Simulation summary

substitutional W on the Ga site plus added H near the a-SiO2/a-InGaZnO4 heterointerface (interface model 2), a-InGaZnO4 side of interface 1, d = 2.5 Å by HISS (remark: one site in one model; one charge is only metastable; the glass itself may hold the carrier; the passivant doesn't stay bonded at the defect; includes a wider rearrangement of the stack; an unsure charge correction; its depth differs with its charge; the same calculation in HSE06 missed its lab check) → defect level (+4/+3) above EV of a-InGaZnO4 3.87 eV
O vacancy with added N near the amorphous Al2O3/amorphous InGaZnO4 interface, a-InGaZnO4 side of interface 2, d = 1.6 Å by HISS (remark: one site in one model; a metastable level in HSE06; the same calculation in HSE06 missed its lab check) → defect level (+1/0) above EV of a-InGaZnO4 1.94 eV, defect level (0/-1) above EV of a-InGaZnO4 2.28 eV